Computed values

Ru2CoNi in P2/m, no. 10, same cell size and shape as Fe2CoNi
functional: r2SCAN
electronic density of states near the Fermi level (within about 0.2 eV): 0.939 states/eV per atom
mean magnitude of the group velocity on the Fermi surface: 4.518 10⁵ m/s
spin polarization near the Fermi level: -6.78 %
maximum atom-resolved spin moment: 1.379 μ_B

TaNb3C4 in C2/m, at 1.5 GPa
functional: PBEsol
electronic density of states near the Fermi level (within about 0.2 eV): 0.353 states/eV per atom